First-principles data

| crystal | space group | case | functional | remark | result |
|---|---|---|---|---|---|
| Sr2GeO2Te2 | #12 | - | HSE12 | - | calculated lowest direct band-gap energy E_dir 1.616 eV |
| Ni2SSe | #65 | - | rMGGAC | doubtful: the run may have ended in a false, metastable or unconverged electronic or spin state | density of states within about 0.4 eV of the Fermi energy 0.455 states/eV per atom |
| CsNa2TaSe4 | I-42m | on the lattice of CsNa2VSe4 | HSE06 | - | calculated band gap 2.94 eV |
| PbB2Se4 | I422 | - | HSE06 | - | calculated band gap 2.53 eV |